First-principles data

Cd₅ZnS₄Se₂ (Pmm2), neutral V_Cd center (next to 3 S and 1 Se), 24-atom cell | Hartree-Fock (remark: doubtful: the moment doesn't fit the electron count, so bands are partly filled on this k-mesh) | net μ_spin per cell 1 μB | largest on-site spin moment 0.573 μB
Y₃NO₃ (R3̄m), As_N center, 1 in 4 | DD-r2SCANH | calculated largest eigenvalue gap in the neighborhood of the Fermi level 3.110 eV | calculated E_LUMO − E_HOMO 3.110 eV
Li2CaBr4 (C2/m), (110) surface, 16.2 Å film | DFT (PBEsol) | calculated Eg^dir 4.472 eV
beta-SrHN(010) slab, 9.7 Å film | HSE12 (remark: doubtful: it includes the strain energy of another functional's geometry) | surface energy per unit area 0.82 J m⁻²
LiTl₂SbCl₆ (C2/m), Ge_Sb center, 1 in 4 | r2SCAN+rVV10 | net μ_spin per cell 1 μB | largest on-site spin moment 0.285 μB
delta-WN (P6̄m2), Se_N center, 1 in 18 | MS1 | density of states within about 0.4 eV of the Fermi energy 0.486 states/eV per atom
Sc₄SbTe₃(100) slab (I4/mmm), 11.6 Å film | r2SCAN+SOC | work function Φ 3.47 eV
OsOCl2 (Immm), N substituting for O, 1 in 9 | HSE06+D3(BJ) | density of states within about 0.4 eV of the Fermi energy 0.173 states/eV per atom
V5Mo7 (C2/m), (100) surface, 6.5 Å film | HSE12s | density of states within about 0.2 eV of the Fermi energy 0.918 states/eV per atom
Pb₂Bi₂AsPO₁₀ (P1) | r2SCAN meta-GGA | mean atomic volume 15.7 Å3/atom
Ca2AuO2Br (R-3m) | DD-r2SCANH | calculated largest eigenvalue gap in the neighborhood of the Fermi level 5.012 eV | calculated E_LUMO − E_HOMO 5.012 eV
CuTaVO6 (P1) | r2SCAN meta-GGA (remark: not the ground state; doubtful) | hole conductivity effective mass (directional harmonic mean) 1.088 m_0
Ca2HfTaN4 (P2/m), O substituting for N (next to 3 Ca, 2 Hf and 1 Ta), 1 in 16 | DFT (PBEsol) | density of states within about 0.4 eV of the Fermi energy 0.216 states/eV per atom
Cu4SiGeSe6 (Cm) | r2SCANh | calculated VBM–CBM gap 1.11 eV
Pb₄CdS₃Se₂(112̄0) slab (R3m), 4.2 Å film | HSE06 hybrid DFT | conduction band minimum below the vacuum level 2.85 eV
Sc₃S₂ (scandium sulfide) (R3̄c) | SevenNet-0 (machine-learned potential) | elastic modulus C44 28.45 GPa | Poisson's ratio νH in the Hill approximation 0.374 | longitudinal sound speed in the polycrystalline material 5.717 km/s | transverse sound velocity vt of the polycrystalline aggregate 2.564 km/s | Debye temperature derived from elastic moduli 315.8 K